| compound | space group | case | theory | remark | result |
|---|---|---|---|---|---|
| ditantalum nitride | P-31m | Ge substitutional on N (Ge(N)), most stable of the symmetry-inequivalent sites | RPBE on r2SCAN geometries | not checked against measurements | defect formation energy of dissolved Ge, chemical potentials set by bulk Ge and N2 5.47 eV |
| bare (0001)-oriented Ru | - | band of the antisymmetric C-H stretch of CH3 bonded to Al (2 modes per cell) at the reacting site after the step AlMe3 → AlMe2* + Me*, cell area 1.0 nm² | rev-vdW-DF2 | not checked against measurements; the product may have lower forms | IR band intensity per simulation cell (electric field along the surface normal) 0.8 km/mol |
| W(110)-(2×1)-O (θ = 1/2, 3-fold hollow sites) | - | surface W atom (bonded to O, H and 10 W; 1.2 Å below the adsorbate-free surface's top heavy atom) beside the adsorbed product of the step MeOH → OMe* + H* (MeOH dissociates at a bond to H), θ = 0.88 nm⁻² | r2SCAN+rVV10 | the product may have lower forms | bond length d(W-O) 2.05 angstrom; bond length d(W-H) 2.08 angstrom; min. W-W bond distance 2.64 angstrom; W-W bond length (max) 3.20 angstrom |
| a shorted capacitor of polar (Pca21) ZrO2 (001) between N-ended ZrN(111) electrodes | - | 8 cation planes thick, rock-salt ZrN strained to fit the film, single domain, polarization counted from cubic fluorite, planes counted from the interface that the polarization points away from | r2SCAN+rVV10 | not checked against measurements; the electrode is strained by up to 6.2%; an electrode reconstructed; an interface reacted | mean net Bader charge on the cations of cation layer 1 2.61 e; mean net Bader charge on the cations of cation layer 2 2.68 e; mean net Bader charge on the cations of cation layer 3 2.68 e; mean net Bader charge on the cations of cation layer 4 2.68 e; mean net Bader charge on the cations of cation layer 5 2.68 e; mean net Bader charge on the cations of cation layer 6 2.68 e |